Simulation summary

Task: estimate the HSE06 on r²SCAN geometries result for an O atom (bonded to 2 In and 1 Zn at 1.93 to 2.07 Å) in amorphous InGaZnO$_4$ cooled from the melt at 270 K/ps (defect-free, quenched sample 8) (remark: such values missed their lab check; a learned potential made the glass).
Answer: oxygen-17 quadrupolar coupling C_Q 4.66 MHz